Simulation summary

Formula; Symmetry; Case; Functional; Remark; Specific surface energy [J/m^2]
In2Al3P3As2(010) slab; Cm, monoclinic; 8.1-Å-thick slab; r²SCAN+D3(BJ); -; 0.93
ε-Ag3Sn(100) slab; -; 4.8-Å-thick slab; DFT (LDA); doubtful: it includes the strain energy of another functional's geometry; 0.97
BaPt2GeBi(010) slab; P21/m, monoclinic; 7.0-Å-thick slab; PET-OMat-S (machine-learned potential); -; 0.55
Zr6Zn5In(001) slab; Immm, orthorhombic; 19.6-Å-thick slab; r²SCAN+SOC; doubtful: it includes the strain energy of another functional's geometry; 1.78
In4NP3(11-20) slab; P3m1, trigonal; 8.0-Å-thick slab; PBEsol+D3; doubtful: it includes the strain energy of another functional's geometry; 0.67
Rh2Ge; Pnma; (100) surface, 10.8 Å film; HISS; doubtful: it includes the strain energy of another functional's geometry; 2.06
InSn2Te4(110) slab; I-42d, tetragonal; 3.7-Å-thick slab; WC; doubtful: it includes the strain energy of another functional's geometry; 0.36
Hf2Sb(001) slab; I4/mmm, tetragonal; 14.2-Å-thick slab; DFT-r2SCAN; -; 2.50
MgTaN2(101) slab; I41/amd, tetragonal; 11.5-Å-thick slab; rev-vdW-DF2; doubtful: it includes the strain energy of another functional's geometry; 2.69
Pd2PtGe2(010) slab; Cmc21, orthorhombic; 13.6-Å-thick slab; DFT-PBEsol; -; 1.15
Cd2HgSSe2(010) slab; Cmc21, orthorhombic; 7.4-Å-thick slab; sX-LDA; doubtful: it includes the strain energy of another functional's geometry; 0.35
UO3; P212121; (100) surface, 5.2 Å film; DFT-r2SCAN; -; 0.52
MgLaCuP2; P3m1; (11-20) surface, 6.2 Å film; MACE-MPA-0 (machine-learned potential); -; 0.90
RuNi2Cu2(10-11) slab; R-3m, rhombohedral; 8.8-Å-thick slab; SevenNet-0 (machine-learned potential); -; 1.92
Ag2CuSnSe4; I-42m; (100) surface, 5.7 Å film; DFT-HSE06; doubtful: it includes the strain energy of another functional's geometry; 0.46
USiSe; I4/mmm; (100) surface, 7.7 Å film; DFT (LDA); doubtful: it includes the strain energy of another functional's geometry; 1.62